{"formula": "CdSnBr₆", "sg": "R3̄, No. 148", "case": "in the CdOsBr₆ lattice", "xc": "DFT (PBEsol)", "median energy of the optical transitions [eV]": 5.713}
{"formula": "Ti₆In₂N", "sg": "P3̄m1, No. 164", "xc": "vdW-DF-C09", "remark": "doubtful: it includes the strain energy of another functional's geometry", "formation energy [eV per atom]": -0.7}
{"formula": "Ba₂FeMoO₆ (barium iron molybdate)", "sg": "P4/mmm, No. 123", "xc": "PBEsol+DMFT", "largest lasting moment of a d shell in the paramagnet [μB]": 4.668, "largest instantaneous moment of a d shell [μB]": 4.704}
{"formula": "AgIn₃Sb₃", "sg": "I4mm, No. 107", "case": "under 6 GPa pressure", "xc": "DFT (PBEsol)", "volume [Å³ per atom]": 23}
{"formula": "NaYSSe", "sg": "R3m, No. 160", "xc": "MGGAC", "onset of strong absorption (10 per μm) [eV]": 3.743, "reflectance at 589 nm [%]": 15.66, "refractive index at 589 nm": 2.310, "extinction coefficient at 589 nm": 0.000, "refractive index at 193 nm": 2.643, "extinction coefficient at 193 nm": 1.220}
{"formula": "V₄W₅", "sg": "C2/m, No. 12", "xc": "AM05", "density of states within about 0.2 eV of the Fermi level [states/eV per atom]": 0.730}
{"formula": "zinc-blende BeSe", "sg": "F-43m", "case": "-2% biaxial strain in the (111) plane", "xc": "DFT (PBEsol)", "electron effective mass [electron masses]": 0.33}
{"formula": "CuAg", "sg": "P2₁/m, No. 11", "xc": "EAM (force field)", "remark": "doubtful", "volume [Å³ per atom]": 15}
{"formula": "Hf₂B₃C", "sg": "Imm2, No. 44", "case": "uniaxial [010] strain of -3%, laterally clamped", "xc": "r2SCAN meta-GGA", "mean distance to the nearest neighbour [Å]": 1.971, "shortest distance from B to its first shell of neighbours [Å]": 1.693, "longest distance from B to its first shell of neighbours [Å]": 1.794}
{"formula": "CsKWBr₆", "sg": "F4̄3m, No. 216", "xc": "LDA+U", "remark": "doubtful: a missing or small moment may come from starting with too little spin, or none", "density of states within about 0.2 eV of the Fermi level [states/eV per atom]": 0.980}
{"formula": "Pt₂TaTe₆", "sg": "C2/m, No. 12", "xc": "DFT-LDA", "theoretical band gap [eV]": 0.0}
{"formula": "TiSe₂ (titanium diselenide)", "sg": "R3̄m, No. 166", "case": "(0001) in-plane biaxial strain of +0.8%", "xc": "r2SCAN+D3(BJ)", "mean Fermi velocity [10⁵ m/s]": 3.309, "energy relative to the unstrained cell [meV/atom]": 0.996, "mean in-plane stress, positive in tension [GPa]": 1.116}